* a Ge dangling bond (backed by three Ge) near the interface of GeO2 on Ge(001), 1.5 Å into the Ge from interface 2, total charge 0, reaction: Ge• + H2O → Ge-OH + H: DFT-HSE06 (remark: one path at one site in one model; more than one step, with one saddle converged; not checked against measurements) ΔE_TS vs. DB⁰ + H₂O(g) 1.74 eV
* •Si≡O_3 centre near the Si(001)/SiO₂ interface (model 3), 3.6 Å into the amorphous SiO2 from interface 2, total charge 0, reaction: Si• + H2O → Si-OH + H: LC-ωPBE (remark: one path at one site in one model; the bonds that change differ from those named; not checked against measurements) ΔE_TS vs. DB⁰ + H₂O(g) 0.49 eV